Simulation summary

Ag$_2$HgS$_4$Si (Pmn2$_1$) | DFT-r2SCAN | largest longitudinal e: 0.61 C/m² | largest longitudinal d: 12.3 pC/N | largest shear d: 23.4 pC/N | size of hydrostatic d: 0.5 pC/N | largest longitudinal g: 103 mV m/N | largest thickness coupling k2: 3.0 %
AlAsSZn (R3m) | DFT-r2SCAN | largest longitudinal e: 0.18 C/m² | largest longitudinal d: 0.9 pC/N | largest shear d: 1.1 pC/N | size of hydrostatic d: 2.1 pC/N | largest longitudinal g: 10.7 mV m/N | largest thickness coupling k2: 0.2 %
Ag$_2$GeS$_3$ (Cc) | DFT-r2SCAN | largest longitudinal e: 0.41 C/m² | largest longitudinal d: 11.1 pC/N | largest shear d: 26.6 pC/N | size of hydrostatic d: 1.9 pC/N | largest longitudinal g: 116 mV m/N | largest thickness coupling k2: 2.4 %
CrGaO$_6$Te (P4$_2$nm) | r2SCAN+U and HSE06 | largest longitudinal e: 0.05 C/m² | largest longitudinal d: 0.2 pC/N | largest shear d: 0.3 pC/N | size of hydrostatic d: 0.1 pC/N | largest longitudinal g: 2.0 mV m/N | largest thickness coupling k2: 0.0 %
BaMgNbO$_6$Y (P1) | DFT-r2SCAN | largest longitudinal e: 1.24 C/m² | largest longitudinal d: 7.5 pC/N | largest shear d: 9.5 pC/N | size of hydrostatic d: 4.9 pC/N | largest longitudinal g: 38.8 mV m/N | largest thickness coupling k2: 3.8 %
Cu$_3$Ga$_3$Se$_8$Si (P$\bar{4}$) | DFT-r2SCAN | largest longitudinal e: 0.03 C/m² | largest longitudinal d: 0.4 pC/N | largest shear d: 1.6 pC/N | size of hydrostatic d: 0.0 pC/N | largest longitudinal g: 4.0 mV m/N | largest thickness coupling k2: 0.0 %
AgCuIn$_2$S$_8$Sn$_2$ (Imm2) | DFT-r2SCAN | largest longitudinal e: 0.18 C/m² | largest longitudinal d: 2.3 pC/N | largest shear d: 4.5 pC/N | size of hydrostatic d: 0.2 pC/N | largest longitudinal g: 19.9 mV m/N | largest thickness coupling k2: 0.2 %
BiLaO$_2$S (P3m1) | DFT-r2SCAN | largest longitudinal e: 1.73 C/m² | largest longitudinal d: 18.5 pC/N | largest shear d: 36.7 pC/N | size of hydrostatic d: 4.1 pC/N | largest longitudinal g: 51.0 mV m/N | largest thickness coupling k2: 5.7 %
Ga$_7$S$_{10}$ (R32) | DFT-r2SCAN | largest longitudinal e: 0.06 C/m² | largest longitudinal d: 1.4 pC/N | largest shear d: 3.2 pC/N | size of hydrostatic d: 0.0 pC/N | largest longitudinal g: 20.8 mV m/N | largest thickness coupling k2: 0.1 %
barium indium oxide (I$\bar{4}$2m) | DFT-r2SCAN | largest longitudinal e: 1.07 C/m² | largest longitudinal d: 14.0 pC/N | largest shear d: 24.8 pC/N | size of hydrostatic d: 0.0 pC/N | largest longitudinal g: 84.8 mV m/N | largest thickness coupling k2: 5.1 %
α-Al$_4$C$_4$Si | DFT-r2SCAN | largest longitudinal e: 0.34 C/m² | largest longitudinal d: 0.8 pC/N | largest shear d: 0.6 pC/N | size of hydrostatic d: 0.9 pC/N | largest longitudinal g: 5.8 mV m/N | largest thickness coupling k2: 0.2 %
Ag$_2$S$_4$SiSr (I222) | DFT-r2SCAN | largest longitudinal e: 0.11 C/m² | largest longitudinal d: 2.5 pC/N | largest shear d: 7.1 pC/N | size of hydrostatic d: 0.0 pC/N | largest longitudinal g: 23.3 mV m/N | largest thickness coupling k2: 0.1 %